Computed values

With rev-vdW-DF2, we obtain for the band of the umbrella of CH3 bonded to C (mixed with the C-C stretch of CH2 bonded to C and Ru; 4 modes per cell) at the reacting site after the step O-H* + Ru(EtCp)(dmpd) → O-Ru(dmpd)* + EtCpH (dmpd = 2,4-dimethylpentadienyl) on (101) surface of α-cristobalite SiO2 with 4.9 Q³ silanols/nm² (supercell cross-section 1.6 nm²) (remark: such values missed their lab check in r2SCAN+rVV10; the product may have lower forms) a harmonic vibrational frequency (intensity-weighted average) of 1359 cm-1.